Within optB88-vdW//rev-vdW-DF2, NH(ads) + O(ads) → OH(ads) + N(ads) on Si-terminated HfSi(210) (axes b < c < a) (remark: not checked against measurements) is found to have a ΔE_rxn (species adsorbed separately) of 1.07 eV.